DFT results

amorphous In-Zn mixed oxide with a molar In-to-Zn ratio of 2:1, O atom (bonded to 2 In and 1 Zn at 1.93 to 2.23 Å), non-defective cell, melt-quench realization 5 by r2SCAN with semicore states (remark: such values missed their lab check; a learned potential made the glass) → ¹⁷O QCC (C_Q) 5.05 MHz
amorphous In-Ga-Zn-O (In:Ga:Zn = 1:4:1), O atom (bonded to 1 In, 2 Ga and 1 Zn; 3.08 Å from the defect) at an O vacancy (charge 0; the missing O was bonded to 1 In and 3 Ga; nearest metals Ga at 1.5 Å, Ga at 2.0 Å, Ga at 2.4 Å, In at 2.5 Å and Ga at 3.2 Å) by r2SCAN (remark: such values missed their lab check; a learned potential made the glass) → ¹⁷O QCC (C_Q) 2.83 MHz, electric field gradient asymmetry parameter 0.74
amorphous In-Ga mixed oxide with a molar In-to-Ga ratio of 1:5, O atom (bonded to 1 In and 2 Ga at 1.82 to 2.13 Å) (the highest in coupling of 3 such), non-defective cell, melt-quench realization 8 by r2SCAN with semicore states (remark: such values missed their lab check; a learned potential made the glass) → ¹⁷O QCC (C_Q) 6.45 MHz
amorphous In-Zn oxide (In:Zn = 1:3), O atom (bonded to 2 In and 2 Zn; 3.18 Å from the defect) at two interstitial H from a split H2 (charge 0; as one H on metal and a hydroxyl; the metals nearest to either H are Zn at 1.6 Å, Zn at 2.3 Å, Zn at 2.4 Å, Zn at 2.4 Å and Zn at 2.6 Å) by HSE06 on r2SCAN geometries (remark: such values missed their lab check; a learned potential made the glass) → ¹⁷O QCC (C_Q) -2.31 MHz
amorphous Ga-Zn mixed oxide with a molar Ga-to-Zn ratio of 1:5, O atom (bonded to 1 Ga and 2 Zn; 3.24 Å from the defect) at an O vacancy holding one H (charge +1; as H on metal; the missing O was bonded to 1 Ga and 3 Zn; nearest metals Ga at 1.8 Å, Zn at 2.0 Å, Zn at 2.5 Å, Zn at 2.7 Å and Ga at 3.2 Å) by LAK on r2SCAN geometries (remark: such values missed their lab check; a learned potential made the glass) → ¹⁷O QCC (C_Q) 5.43 MHz
amorphous In-Ga-Zn oxide (In:Ga:Zn = 5:1:6), O atom (bonded to 2 In and 1 Zn; to 3 In and 1 Zn without the defect; 2.76 Å from the defect) at an O vacancy with one H 3.2 Å away (charge -1; as H on metal; the missing O was bonded to 1 In, 1 Ga and 1 Zn; the metals nearest to the vacant site are In at 1.7 Å, In at 2.0 Å, In at 2.3 Å, Zn at 2.3 Å and Zn at 3.7 Å) by r2SCAN (remark: such values missed their lab check; a learned potential made the glass; the structure isn't a minimum in HSE06; metals trap two of the electrons, and in HSE06 such forms are almost never as stable as charge +1) → ¹⁷O QCC (C_Q) 4.46 MHz, electric field gradient asymmetry parameter 0.77
amorphous In-Ga-Zn-O (In:Ga:Zn = 1:3:2), O atom (bonded to 2 Ga and 1 Zn; 2.88 Å from the defect) at interstitial H (charge -1; as H on metal; nearest metals Ga at 1.8 Å, In at 2.1 Å, Ga at 2.5 Å, Zn at 2.6 Å and Ga at 2.6 Å) by HSE06 on r2SCAN geometries (remark: such values missed their lab check; a learned potential made the glass; usually not the lowest form at this charge) → ¹⁷O QCC (C_Q) -4.59 MHz
amorphous In-Ga mixed oxide with a molar In-to-Ga ratio of 1:1, O atom (bonded to 3 In and 1 Ga; to 2 In and 1 Ga without the defect; 3.30 Å from the defect) at an O vacancy with one H 2.1 Å away (charge -1; as H on metal; the missing O was bonded to 2 In and 1 Ga; the metals nearest to the vacant site are Ga at 1.6 Å, In at 2.0 Å, In at 2.2 Å, In at 3.7 Å and Ga at 3.7 Å) by HSE06 on r2SCAN geometries (remark: such values missed their lab check; a learned potential made the glass; it may ionize in a larger cell; metals trap two of the electrons, and in HSE06 such forms are almost never as stable as charge +1) → ¹⁷O QCC (C_Q) 4.17 MHz
amorphous In-Ga mixed oxide with a molar In-to-Ga ratio of 1:2, O atom (bonded to 1 In and 2 Ga; 2.92 Å from the defect) at an O vacancy holding one H (charge -1; as H on metal; the missing O was bonded to 1 In and 2 Ga; nearest metals Ga at 1.6 Å, In at 1.7 Å, Ga at 2.1 Å, Ga at 3.2 Å and Ga at 3.8 Å) by LAK on r2SCAN geometries (remark: such values missed their lab check; a learned potential made the glass; metals trap two of the electrons, and in HSE06 such forms are almost never as stable as charge +1) → ¹⁷O QCC (C_Q) -3.43 MHz
amorphous In-Ga-Zn-O (In:Ga:Zn = 1:2:1), O atom (bonded to 2 In and 2 Ga; to 2 In and 1 Ga without the defect; 2.80 Å from the defect) at an O vacancy holding two H (charge 0; as two H on metals; the missing O was bonded to 2 Ga and 1 Zn; nearest metals Ga at 1.7 Å, Zn at 2.6 Å, Ga at 2.6 Å, Ga at 3.1 Å and Ga at 3.1 Å) by r2SCAN (remark: such values missed their lab check; a learned potential made the glass; includes a lasting rearrangement of the glass) → ¹⁷O QCC (C_Q) 2.61 MHz, electric field gradient asymmetry parameter 0.51
amorphous Ga-Zn mixed oxide with a molar Ga-to-Zn ratio of 1:1, O atom (bonded to 3 Ga at 1.88 to 1.97 Å), non-defective cell, melt-quench realization 8 by r2SCAN with semicore states (remark: such values missed their lab check; a learned potential made the glass) → ¹⁷O QCC (C_Q) 6.37 MHz
amorphous In-Ga-Zn-O (In:Ga:Zn = 2:1:3), O atom (bonded to 2 In and 2 Zn; 3.08 Å from the defect) at an O vacancy holding one H (charge -1; as H on metal; the missing O was bonded to 2 In and 1 Ga; nearest metals In at 1.9 Å, Ga at 1.9 Å, In at 2.4 Å, Zn at 2.6 Å and Zn at 3.3 Å) by HSE06 on r2SCAN geometries (remark: such values missed their lab check; a learned potential made the glass; it may ionize in a larger cell; metals trap two of the electrons, and in HSE06 such forms are almost never as stable as charge +1) → ¹⁷O QCC (C_Q) 2.99 MHz
amorphous In-Ga oxide (In:Ga = 3:1), O atom (neighbours In at 2.06 Å (which has 6 O), In at 2.11 Å (6 O), In at 2.13 Å (6 O); 3.42 Å from the defect) at an O vacancy with one H 2.3 Å away (charge -1; as H on metal; the missing O was bonded to 3 In; the metals nearest to the vacant site are In at 1.3 Å, In at 2.0 Å, In at 2.5 Å, In at 3.7 Å and In at 3.8 Å) by HSE06 on r2SCAN geometries (remark: such values missed their lab check; a learned potential made the glass; the structure isn't a minimum in HSE06; it may ionize in a larger cell; metals trap two of the electrons, and in HSE06 such forms are almost never as stable as charge +1) → ¹⁷O QCC (C_Q) -3.55 MHz, electric field gradient asymmetry parameter 0.48
amorphous In-Ga-Zn-O (In:Ga:Zn = 4:1:1), O atom (bonded to 3 In; 3.13 Å from the defect) at interstitial H (charge -1; as H on metal; nearest metals Ga at 1.6 Å, In at 2.8 Å, In at 3.1 Å, In at 3.3 Å and Ga at 3.3 Å) by LAK on r2SCAN geometries (remark: such values missed their lab check; a learned potential made the glass; usually not the lowest form at this charge; the sign means little, as η is near 1) → ¹⁷O QCC (C_Q) 4.90 MHz
amorphous In-Zn oxide (In:Zn = 5:1), O atom (bonded to 4 In; 3.90 Å from the defect) at interstitial H (charge +1; as a hydroxyl; nearest metals In at 2.7 Å, Zn at 2.7 Å, In at 2.8 Å, In at 2.9 Å and In at 3.2 Å) by LAK on r2SCAN geometries (remark: such values missed their lab check; a learned potential made the glass; includes a lasting rearrangement of the glass) → ¹⁷O QCC (C_Q) -1.95 MHz
amorphous In-Ga-Zn oxide (In:Ga:Zn = 1:3:6), O atom (bonded to 4 Zn at 1.97 to 2.07 Å), defect-free, quenched sample 7 by r2SCAN with semicore states (remark: such values missed their lab check; a learned potential made the glass) → ¹⁷O QCC (C_Q) 1.97 MHz
amorphous In-Ga-Zn-O (In:Ga:Zn = 5:1:3), O atom (bonded to 3 In and 1 Zn at 2.04 to 2.21 Å), non-defective cell, melt-quench realization 6 by r2SCAN with semicore states (remark: such values missed their lab check; a learned potential made the glass) → ¹⁷O QCC (C_Q) 1.86 MHz
amorphous In-Ga-Zn-O (In:Ga:Zn = 3:2:1), O atom (bonded to 1 In and 2 Ga at 1.81 to 2.27 Å), non-defective cell, melt-quench realization 6 by r2SCAN with semicore states (remark: such values missed their lab check; a learned potential made the glass) → ¹⁷O QCC (C_Q) 4.67 MHz
amorphous In-Ga-Zn-O (In:Ga:Zn = 3:1:1), O atom (bonded to 2 In and 1 Ga; 3.15 Å from the defect) at interstitial H (charge -1; as a hydroxyl; nearest metals Ga at 2.4 Å, In at 2.5 Å, In at 2.6 Å, Ga at 2.9 Å and In at 3.1 Å) by LAK on r2SCAN geometries (remark: such values missed their lab check; a learned potential made the glass; it may ionize in a larger cell; metals trap two of the electrons, and in HSE06 such forms are almost never as stable as charge +1; includes a lasting rearrangement of the glass) → ¹⁷O QCC (C_Q) 3.49 MHz
amorphous In-Ga mixed oxide with a molar In-to-Ga ratio of 2:1, O atom (bonded to 3 In at 2.02 to 2.14 Å), non-defective cell, melt-quench realization 6 by r2SCAN with semicore states (remark: such values missed their lab check; a learned potential made the glass) → ¹⁷O QCC (C_Q) 5.82 MHz
amorphous In-Ga-Zn oxide (In:Ga:Zn = 1:1:4), O atom (bonded to 1 In, 1 Ga and 2 Zn; to 1 In, 1 Ga and 1 Zn without the defect; 2.86 Å from the defect) at interstitial H (charge -1; as H on metal; nearest metals In at 1.8 Å, In at 2.1 Å, Zn at 2.2 Å, Zn at 2.4 Å and Zn at 3.2 Å) by LAK on r2SCAN geometries (remark: such values missed their lab check; a learned potential made the glass; usually not the lowest form at this charge; the sign means little, as η is near 1) → ¹⁷O QCC (C_Q) -3.18 MHz
amorphous Ga-Zn mixed oxide with a molar Ga-to-Zn ratio of 1:2, O atom (bonded to 3 Ga at 1.84 to 1.96 Å), non-defective cell, melt-quench realization 4 by LAK on r2SCAN geometries (remark: such values missed their lab check; a learned potential made the glass) → ¹⁷O QCC (C_Q) 3.65 MHz
amorphous In-Zn mixed oxide with a molar In-to-Zn ratio of 1:5, O atom (bonded to 4 Zn at 1.95 to 2.05 Å), non-defective cell, melt-quench realization 4 by r2SCAN with semicore states (remark: such values missed their lab check; a learned potential made the glass) → ¹⁷O QCC (C_Q) 3.20 MHz
amorphous Ga-Zn oxide (Ga:Zn = 5:1), O atom (bonded to 3 Ga; to 4 Ga without the defect; 2.77 Å from the defect) at an O vacancy (charge +2; the missing O was bonded to 3 Ga; nearest metals Ga at 2.6 Å, Ga at 2.7 Å, Ga at 2.8 Å, Ga at 3.0 Å and Ga at 3.4 Å) by HSE06 on r2SCAN geometries (remark: such values missed their lab check; a learned potential made the glass) → ¹⁷O QCC (C_Q) 4.46 MHz
amorphous-phase In₂O₃, O atom (bonded to 4 In; to 3 In without the defect; 2.37 Å from the defect) at interstitial H (charge -1; as H on metal; nearest metals In at 1.8 Å, In at 2.0 Å, In at 2.9 Å, In at 3.1 Å and In at 3.1 Å) by HSE06 on r2SCAN geometries (remark: such values missed their lab check; a learned potential made the glass; usually not the lowest form at this charge; includes a lasting rearrangement of the glass) → ¹⁷O QCC (C_Q) 3.75 MHz
amorphous-phase Ga₂O₃, O atom (bonded to 3 Ga; 2.34 Å from the defect) at an O vacancy with one H 3.0 Å away (charge -1; as H on metal; the missing O was bonded to 3 Ga; the metals nearest to the vacant site are Ga at 1.5 Å, Ga at 1.8 Å, Ga at 2.3 Å, Ga at 3.2 Å and Ga at 3.5 Å) by HSE06 on r2SCAN geometries (remark: such values missed their lab check; a learned potential made the glass; metals trap two of the electrons) → ¹⁷O QCC (C_Q) 6.48 MHz
amorphous In-Ga-Zn oxide (In:Ga:Zn = 2:1:2), O atom (bonded to 1 In, 1 Ga and 1 Zn at 1.82 to 2.17 Å), defect-free, quenched sample 5 by LAK on r2SCAN geometries (remark: such values missed their lab check; a learned potential made the glass) → ¹⁷O QCC (C_Q) 4.84 MHz
amorphous In-Ga-Zn oxide (In:Ga:Zn = 2:3:1), O atom (bonded to 2 Ga and 1 Zn; 3.09 Å from the defect) at an O vacancy (charge 0; the missing O was bonded to 2 In, 1 Ga and 1 Zn; nearest metals Zn at 1.6 Å, Ga at 1.7 Å, In at 2.4 Å, In at 2.6 Å and In at 3.5 Å) by HSE06 on r2SCAN geometries (remark: such values missed their lab check; a learned potential made the glass) → ¹⁷O QCC (C_Q) 4.91 MHz
amorphous Ga-Zn mixed oxide with a molar Ga-to-Zn ratio of 2:1, O atom (bonded to 1 Ga and 2 Zn; 3.54 Å from the defect) at an O vacancy (charge 0; the missing O was bonded to 2 Ga and 2 Zn; nearest metals Zn at 2.1 Å, Ga at 2.2 Å, Ga at 2.2 Å, Zn at 2.3 Å and Ga at 3.5 Å) by LAK on r2SCAN geometries (remark: such values missed their lab check; a learned potential made the glass) → ¹⁷O QCC (C_Q) 4.94 MHz
amorphous In-Zn mixed oxide with a molar In-to-Zn ratio of 1:2, O atom (bonded to 2 In and 2 Zn at 1.90 to 2.42 Å), non-defective cell, melt-quench realization 7 by LAK on r2SCAN geometries (remark: such values missed their lab check; a learned potential made the glass) → ¹⁷O QCC (C_Q) -2.12 MHz
amorphous In-Ga-Zn-O (In:Ga:Zn = 10:1:1), O atom (bonded to 3 In and 1 Zn; 3.50 Å from the defect) at interstitial H (charge -1; as H on metal; nearest metals In at 1.8 Å, In at 2.8 Å, Zn at 2.9 Å, Ga at 3.2 Å and In at 3.2 Å) by HSE06 on r2SCAN geometries (remark: such values missed their lab check; a learned potential made the glass; usually not the lowest form at this charge; includes a lasting rearrangement of the glass) → ¹⁷O QCC (C_Q) 2.63 MHz